Calculated properties

r²SCAN+rVV10 with HSE06 band edges gives the hexagonal CdS (10-10)/SnSe (100) (Pnma) heterojunction a valence-band offset (CdS minus SnSe) of -1.29 eV and a conduction-band offset (CdS minus SnSe) of -0.0805 eV.